H-covered Ru(0001) (θ = 1 ML, fcc sites), intact adsorbed Hf(OMe)4, coverage 0.99 × 10¹⁴ cm⁻² by r²SCAN on r²SCAN+rVV10 geometries -> work function Φ of the adsorbate/substrate system 4.10 eV